DFT (r2SCAN) gives a nearest-neighbor V$_{\mathrm{O}}$–V$_{\mathrm{Zr}}$ pair in monoclinic hafnium zirconate (space group Pc, monoclinic) (-2 charge state, polar o-phase, Hf and Zr ordered on alternate (001) planes, O site with O–Zr = 2.04–2.16 Å (×2) and O–Hf = 2.13 Å (×1)) (remark: such values missed their lab check, which had only other elements) an initial-state Zr 3d core-level shift ΔE$_B$ with respect to the perfect crystal for the atom at 3.1 Å from the defect centre of -0.22 eV and an initial-state Zr 3d core-level shift ΔE$_B$ with respect to the perfect crystal for the atom at 3.5 Å from the defect centre of -0.60 eV. DFT (r2SCAN) gives a nearest-neighbor Al$_{\mathrm{Zr}}$–F$_{\mathrm{O}}$ pair in monoclinic zirconium(IV) oxide (0 charge state, on the oxygen site with 3 zirconium neighbors between 2.05 and 2.16 Å) (remark: such values missed their lab check, which had only other elements) an initial-state Zr 3d core-level shift ΔE$_B$ with respect to the perfect crystal for the atom at 3.0 Å from the defect centre of -0.03 eV and an initial-state Zr 3d core-level shift ΔE$_B$ with respect to the perfect crystal for the atom at 3.2 Å from the defect centre of 0.26 eV.